Computed values

We ran r2SCAN+SOC on a neutral As-on-Si antisite (As_Si) (site 1 of 2) in La₈Si₅As in #82 (28-atom cell, from the pure elements) (remark: doubtful: it includes the strain energy of another functional's geometry) and found that its E_form is -1.86 eV.
Experimentally, undoped NaNbO3 (Pbcm) has a band gap of 3.4 eV (photoconductivity). When Na-site Hg (Hg_Na) in N-phase NaNbO₃ (1 in 8) is calculated with MS-PBEl, the calculated maximum bandgap in the neighbourhood of the Fermi energy is 2.060 eV and the calculated energy separation between the highest filled and lowest empty states is 0.353 eV.
We ran MACE-MPA-0 (machine-learned potential) on the (100) facet of Ti₅ZnGa₂ in #139 (4.0 Å film) and found that its E_surf is 1.50 J/m^2.
When Zr₈ZnN₄ in #2 is calculated with BLYP, the near-Fermi-level density of states (DOS, window half-width ≈ 0.4 eV) is 0.627 states/eV per atom.
When Zn substituting for Ga (site 1 of 3) in Ga3Al4N7 in Cm (1 in 6) is calculated with HSE, the energy of substitution is 3.20 eV.
We ran GGA-PBEsol on Mo₂WAl₃O₁₂ in #12 (remark: doubtful: the cells may differ in a second way, such as a distortion that only some of them made, so their differences needn't come from the stated change) and found that its near-Fermi-level density of states (DOS, window half-width ≈ 0.4 eV) is 0.171 states/eV per atom and its mixing enthalpy with respect to Cmmm WAlO₄ and Cmmm MoAlO₄ is -30.86 meV/atom.
We ran rev-vdW-DF2 on Sb-site Bi (Bi_Sb) in La₂CuSbS₅ in #46 (1 in 4) (remark: doubtful: it includes the strain energy of another functional's geometry) and found that its energy of substitution is 0.00 eV.
We ran r2SCAN+D4 on the (11-20) facet of RbZnP in #194 (10.1 Å film) and found that its conduction band minimum below the vacuum level is 2.10 eV.
When the (101) facet of Cr₃B₂ in #127 (8.9 Å film) is calculated with GGA-PBEsol (remark: doubtful: the cells may be in different spin or electronic states, so their differences needn't come from the stated change), the near-Fermi-level density of states (DOS, window half-width ≈ 0.2 eV) is 0.875 states/eV per atom.
We ran HSE on the (010) surface of Cu2ZnSiS3Se in Cm (7.4 Å film) and found that its conduction band minimum below the vacuum level is 3.59 eV.
We ran MGGAC on a neutral Pd vacancy in Pd2AuZn6 in P-62m (27-atom cell) and found that its near-Fermi-level density of states (DOS, window half-width ≈ 0.4 eV) is 0.314 states/eV per atom.
We ran LDA+U on P-site Ge (Ge_P) in LiMnPO₅ in #2 (1 in 4) and found that its M_tot per cell is 1.001 μ_B and its highest spin moment of any atom is 2.817 μ_B.